First-principles data

At the optB86b-vdW on r2SCAN geometries level, Si migration by the vacancy mechanism in CuAl2 (I4/mcm) (on Al's site, paired with a vacancy of Al) (remark: the same calculation in r2SCAN missed its lab check; an upper bound) shows an activation energy of diffusion at a fixed vacancy concentration of 0.64 eV.
At the DFT (PBEsol) level, HfO2 with the monoclinic P21/c crystal structure (+1% biaxial strain relative to the polar phase's (001) plane, lowest-energy orientation for this phase) (remark: not checked against measurements) shows a shortest edge of the pseudocubic cell of 5.068 Å, a middle edge of the pseudocubic cell of 5.221 Å and a longest edge of the pseudocubic cell of 5.281 Å.
At the r2SCAN meta-GGA level, an O atom (bonded to 2 In and 2 Zn; 2.62 Å from the defect) at interstitial H (charge +1; as a hydroxyl; nearest metals In at 2.6 Å, Zn at 2.7 Å, In at 2.7 Å, Ga at 2.7 Å and In at 2.8 Å) in non-crystalline In–Ga–Zn oxide with [In]:[Ga]:[Zn] = 3:1:1 (remark: such values missed their lab check; a learned potential made the glass; the sign means little, as η is near 1) shows a quadrupole coupling C_Q of ¹⁷O of 2.98 MHz and a field-gradient asymmetry η of 0.90.
At the r2SCAN-D4//ωB97X-D3(BJ) level, the gas-phase ion-pair formation e⁻ + AlCl2(dmae) → AlCl(dmae)⁺ + Cl⁻ + e⁻ (dmae: 2-dimethylaminoethoxo) (remark: not checked against measurements) shows a thermochemical threshold energy at 0 K of 7.44 eV.
At the transition-state theory on optB88-vdW//r2SCAN+rVV10 level, the reaction HfCp(NMe2)3 → C11H22HfN3* + H* (by C-H scission; HfCp(NMe2)3 = (cyclopentadienyl)tris(dimethylamido)hafnium) at a full inhibitor layer of ethanol (bound by EtOH → C2H5O* + ½ H2; 5.7 per nm²), less one molecule per cell, on bare Ru(0001) (1.57 nm² cell, gas at 10 Pa) (remark: not checked against measurements; an unconfirmed saddle; the inhibitors move aside, over an unknown barrier; with estimated vibrations) shows a log10 of the rate constant of the reaction from the adsorbed state in s⁻¹ (250 °C) of -0.9.
At the DFT (PBEsol) level, adsorbed atomic O on the (111) surface of Ni (Fm-3m) (unreconstructed, with the A step (close-packed, with a square microfacet), on the vicinal (557) surface with terraces 12.0 Å wide, one O per 7.3 Å of step, with O at the step, bonded to 2 Ni of the step's edge) (remark: not checked against measurements; on a coarse k-mesh; may be a saddle) shows an energy above its best site at the step of 0.29 eV.
According to HSE06-D3(BJ)//r2SCAN+rVV10, the reaction O-WF5* + SiH4 → O-WHF4* + SiH3F (ligand swap with a co-reactant; following O-H* + WF6 → O-WF5* + HF; the grafted W is bonded to one O of the surface) on OH-terminated α-cristobalite SiO2(101), 4.9 single SiOH/nm² (surface supercell of 1.63 nm²) (remark: not checked against measurements) has an activation barrier (from the adsorbed state) of 1.10 eV, a transition-state energy (relative to the separated reactants) of 0.78 eV, a reverse barrier (from the adsorbed products) of 0.65 eV and an overall barrier (largest rise from any state to a later one, desorption included) of 1.10 eV.
According to rev-vdW-DF2//r2SCAN+rVV10, the reaction BH3(g) + Cl* → BH2* + HCl(g) (exchange with a surface group; the two bonds swap partners) at a surface Si atom on Cl-covered Si(110) (surface supercell of 1.25 nm²) (remark: not checked against measurements; includes the strain of a crowded layer) has a reaction energy (from the separated reactants to the separated products) of 0.24 eV.
According to CCSD(T)//ωB97X-D3(BJ), the gas-phase ion-pair dissociation e⁻ + AlClI → AlI⁺ + Cl⁻ + e⁻ (remark: not checked against measurements) has a thermochemical threshold energy at 0 K of 8.24 eV.
At the HSE06 hybrid DFT level, the polar Pca2₁ phase of ZrO2 with 6.25 cat.% Ca and 6.25 cat.% W (σ = 0, Zr28Ca2W2O64 SQS (one configuration), monodomain, direction 1 = longest axis, direction 3 = +P defined from the fluorite structure) (remark: not checked against measurements) shows a piezoelectric constant d33 of -2.2 pm/V, a piezoelectric constant d31 of -9.2 pm/V, a piezoelectric constant d32 of -2.5 pm/V, a piezoelectric constant d15 of -6.2 pm/V, a piezoelectric constant d24 of 7.5 pm/V and a piezoelectric constant d33,f of a clamped film (along c) of -4.81 pm/V.
At the LAK on r2SCAN geometries level, an O atom (bonded to 2 In and 1 Zn; 3.93 Å from the defect) at an O vacancy (charge 0; the missing O was bonded to 1 In and 3 Zn; nearest metals Zn at 1.6 Å, Zn at 1.8 Å, In at 1.9 Å, Zn at 3.1 Å and Zn at 3.2 Å) in a-In-Zn-O (cation ratio In:Zn = 1:3) (remark: such values missed their lab check; a learned potential made the glass; it may ionize in a larger cell) shows a quadrupole coupling C_Q of ¹⁷O of 3.76 MHz.
At the RPBE//r2SCAN+rVV10 level, the etch step F2(g) → F (near the surface, with no covalent bond to it) + F (on 1 B) (F2 breaking its F-F bond) on monolayer h-BN (in-plane cell area of 1.35 nm²) (remark: not checked against measurements; a structure isn't fully relaxed) shows a reaction energy (from the separated reactants to the product) of -0.06 eV.
At the HISS level, amorphous indium gallium oxide (1:1 In:Ga) with one O replaced by N (O position with first-shell In at 2.05, 2.06, 2.09 Å in the undefected host, EF at the CB minimum, (1/2)N2 and (1/2)O2 as energy references) (remark: a learned potential made the glass; not checked against measurements, and a related check on crystals missed; a single hole may be bound too weakly; one site in one model) shows a formation energy (charge 0) of 4.73 eV.
According to r2SCAN meta-GGA, an O atom (bonded to 1 In, 1 Ga and 1 Zn; to 1 In, 1 Ga and 2 Zn without the defect; 1.51 Å from the defect) at interstitial H (charge +1; as a hydroxyl; nearest metals Zn at 2.3 Å, In at 2.4 Å, Ga at 2.5 Å, Zn at 2.7 Å and In at 3.0 Å) in non-crystalline In–Ga–Zn oxide with [In]:[Ga]:[Zn] = 4:2:3 (remark: such values missed their lab check; a learned potential made the glass; includes a lasting rearrangement of the glass; the sign means little, as η is near 1) has a quadrupole coupling C_Q of ¹⁷O of 2.92 MHz and a field-gradient asymmetry η of 0.95.
According to HSE06 hybrid DFT, Al adatom on free-standing monolayer 2H-MoS2 (remark: depends on the cell's size; not checked against measurements) has a binding energy of the free neutral atom to the sheet (positive if bound) of 1.33 eV.
According to optB88-vdW//rev-vdW-DF2, the reaction Ir(acac)3(g) + 15/2 H2(g) → Ir(s) + 6 CO(g) + 9 CH4(g) (acac: acetylacetonate) (remark: this method missed its lab check, putting depositions too far uphill) has an electronic reaction energy of -0.89 eV, a reaction free energy with each gas at 1 bar (200 °C) of -6.05 eV, a reaction free energy with each gas at 1 bar (300 °C) of -7.19 eV and a reaction free energy with each gas at 1 bar (400 °C) of -8.29 eV.
At the B2GP-PLYP-D3(BJ)//ωB97X-D3(BJ) level, gaseous MoSCl2 (name: dichlorosulfidomolybdenum) (remark: not checked against measurements; spin-contaminated) shows a vertical ionization energy of 8.96 eV, an adiabatic ionization energy of 8.60 eV, a vertical electron affinity of 2.11 eV, an adiabatic electron affinity of 2.40 eV and an anion vertical detachment energy of 2.74 eV.
At the PBE0-D3(BJ)//ωB97X-D3(BJ) level, ICl3 → ICl2 + Cl (gas phase) (remark: not checked against measurements) shows a bond dissociation energy at 0 K of 1.61 eV.
According to PBEsol on r2SCAN geometries, Ru interstitial in a-Ru80P20 (seeded in the largest open-volume sites and relaxed, site-averaged) (remark: the same calculation in r2SCAN missed its lab check; a learned potential made the glass; single hops understate the barrier to diffusion) has a barrier of the easiest single hop of 1.51 eV.
According to ωB97M-V//ωB97X-D3(BJ), the gas-phase dissociation SnMeF⁻ → SnMe⁻ + F (remark: not checked against measurements) has a dissociation energy at 0 K of 5.14 eV.
At the r2SCAN+rVV10 with HSE06 band edges level, interstitial sodium in cadmoselite (cadmium selenide) (each chemical potential set to the energy per atom of the pure element) (remark: a lower state may be missing; not checked against measurements) shows a formation energy with Fermi level in mid gap of -1.54 eV and a most stable charge with Fermi level in mid gap of 1 e.
At the DFT (PBEsol) level, wurtzite GaN with compensating vacancies on 2.08% of the cation sites and compensating vacancies on 2.08% of the N sites (stress-free, Ga47N47 cell, uniform polarization reversal through the layered hexagonal structure) shows a spontaneous polarization (half the charge switched along c) of 128.5 μC/cm².
According to RPBE//r2SCAN+rVV10, the etch step *WBr2 + *Br → WBr3(g) (the W is an adatom, and takes Br from the terrace) on W(110) with 3.5×10¹⁴ Br/cm² on its terrace (cell area 1.13 nm²) (remark: not checked against measurements) has an activation barrier of 0.96 eV and a reverse barrier (from the adsorbed products) of 0.39 eV.
According to r2SCAN meta-GGA, an In atom (bonded to 6 O at 2.12 to 2.48 Å) in non-crystalline In–Ga–Zn oxide with [In]:[Ga]:[Zn] = 2:1:1 (undefected host, quenched structure no. 3) (remark: such values missed their lab check, which had only other elements; a learned potential made the glass) has a quadrupole coupling C_Q of ¹¹⁵In of 155 MHz and a field-gradient asymmetry η of 0.84.